DFT results

According to PBE, Cu6GaBi [No. 187] (-0.5% biaxial strain in the (0001) plane) has a lattice parameter a of 5.646 angstrom, a c-axis length of 4.230 angstrom, a mass density of 9.386 g/cm^3, a mean nearest-neighbor separation of 2.598 angstrom, a minimum first-shell distance around Bi of 2.792 angstrom and a longest Bi bond length in the first coordination shell of 2.823 angstrom. According to PBE, HgSiN2 [P3m1] (at 10 GPa) has a lattice parameter a of 3.055 angstrom, a c-axis length of 5.885 angstrom, a mass density of 8.962 g/cm^3 and a mean nearest-neighbor separation of 1.836 angstrom. According to PBEsol, Li2TaNbO6 [No. 146] (+0.75% biaxial strain in the (11-20) plane) has a lattice parameter a of 5.161 angstrom, a c-axis length of 13.90 angstrom, a mass density of 6.000 g/cm^3, a mean nearest-neighbor separation of 1.931 angstrom, a minimum first-shell distance around Nb of 1.893 angstrom and a longest Nb bond length in the first coordination shell of 2.110 angstrom. In the lab, S (S8 molecular solid, Fddd) shows a density of 2.07 g/cm³ (298 K). According to PBE+D3(BJ), S [No. 154] has a lattice parameter a of 4.327 angstrom, a c-axis length of 4.411 angstrom, a mass density of 2.233 g/cm^3, a mean nearest-neighbor separation of 2.077 angstrom, a minimum first-shell distance around S of 2.077 angstrom and a longest S bond length in the first coordination shell of 2.077 angstrom. According to PBEsol, Fe2Co3Ni3 [No. 115] has a lattice parameter a of 3.505 angstrom, a c-axis length of 6.876 angstrom, a mass density of 9.131 g/cm^3, a mean nearest-neighbor separation of 2.448 angstrom, a minimum first-shell distance around Co of 2.447 angstrom and a longest Co bond length in the first coordination shell of 2.479 angstrom. At the PBEsol level, TiTaRe2 [No. 47] shows a lattice parameter a of 3.122 angstrom, a b of 4.356 angstrom, a c-axis length of 4.503 angstrom, a mass density of 16.30 g/cm^3, a mean nearest-neighbor separation of 2.680 angstrom and a minimum first-shell distance around Ti of 2.680 angstrom. According to PBEsol, CrVO3 [No. 161] (+1% biaxial strain in the (0001) plane) has a lattice parameter a of 4.866 angstrom, a c-axis length of 13.79 angstrom, a mass density of 5.316 g/cm^3, a mean nearest-neighbor separation of 1.943 angstrom, a minimum first-shell distance around V of 1.941 angstrom and a longest V bond length in the first coordination shell of 2.010 angstrom. According to PBE, TiTa2NbO8 [No. 65] (at 4 GPa) has a lattice parameter a of 6.873 angstrom, a b of 6.810 angstrom, a c-axis length of 5.922 angstrom, a mass density of 7.557 g/cm^3, a mean nearest-neighbor separation of 2.015 angstrom and an average Ta-site bond length (6 nearest neighbors) of 2.033 angstrom. According to PBE, Mg4GeSiO8 [No. 156] (-1.5% biaxial strain in the (0001) plane) has a lattice parameter a of 5.947 angstrom, a c-axis length of 4.933 angstrom, a mass density of 3.582 g/cm^3, a mean nearest-neighbor separation of 1.815 angstrom, a minimum first-shell distance around Mg of 2.026 angstrom and a longest Mg bond length in the first coordination shell of 2.237 angstrom. According to r2SCAN, Sr2IrVO6 [No. 87] has a lattice parameter a of 5.486 angstrom, a c-axis length of 7.847 angstrom, a mass density of 7.232 g/cm^3, a mean nearest-neighbor separation of 2.043 angstrom, a minimum first-shell distance around Ir of 2.026 angstrom and a longest Ir bond length in the first coordination shell of 2.029 angstrom. According to PBEsol, RbNaLi2O2 [No. 31] (+1.2% uniaxial strain along [001]) has a lattice parameter a of 3.437 angstrom, a b of 6.096 angstrom, a c-axis length of 9.083 angstrom, a mass density of 2.693 g/cm^3, a mean nearest-neighbor separation of 2.101 angstrom and a minimum first-shell distance around Na of 2.252 angstrom. According to PBEsol, ordered Si1.5Ge0.5C [No. 44] (-0.8% uniaxial strain along [100]) has a lattice parameter a of 3.179 angstrom, a b of 10.16 angstrom, a c-axis length of 4.828 angstrom, a mass density of 3.854 g/cm^3, a mean nearest-neighbor separation of 1.985 angstrom and a minimum first-shell distance around C of 1.910 angstrom. According to PBEsol, AuSbS2 [No. 156] has a lattice parameter a of 4.458 angstrom, a c-axis length of 5.854 angstrom, a mass density of 6.310 g/cm^3, a mean nearest-neighbor separation of 2.434 angstrom, a minimum first-shell distance around S of 2.432 angstrom and a longest S bond length in the first coordination shell of 2.635 angstrom. At the r²SCAN+D3(BJ) level, HfSn3S8 [No. 12] (+1.5% biaxial strain in the (100) plane) shows a lattice parameter a of 13.33 angstrom, a b of 3.700 angstrom, a c-axis length of 12.88 angstrom, a mass density of 4.690 g/cm^3, a mean nearest-neighbor separation of 2.568 angstrom and a minimum first-shell distance around S of 2.553 angstrom. According to PBE+U, Cs2Rb2Fe3O5 [No. 2] has a lattice parameter a of 8.258 angstrom, a b of 8.419 angstrom and a c-axis length of 9.167 angstrom. At the rev-vdW-DF2 level, ZnGe2SnTe5 [No. 156] shows a lattice parameter a of 4.227 angstrom, a c-axis length of 16.19 angstrom, a mass density of 6.411 g/cm^3 and a mean nearest-neighbor separation of 2.887 angstrom.